DFT results

polar orthorhombic (Pca21) Hf0.5Zr0.5O2 with Ba on 6.25% of the cation sites and compensating vacancies on 3.12% of the O sites, (111) film at 0% biaxial strain, one quasi-random Hf15Zr15Ba2O62 cell, single domain, axis 1 the long one and 3 along the polarization as counted from fluorite | DFT (r2SCAN) (remark: not checked against measurements) | C11 330 GPa | C22 325 GPa | C33 340 GPa | C23 106 GPa | C13 96 GPa | C12 117 GPa
wurtzite ZnS with Cd on 4.17% of the cation sites, stress-free, one quasi-random Zn46Cd2S48 cell, single domain | DFT (LDA) (remark: not checked against measurements) | C11 135 GPa | C12 65 GPa | C13 51 GPa | C33 161 GPa | C44 30 GPa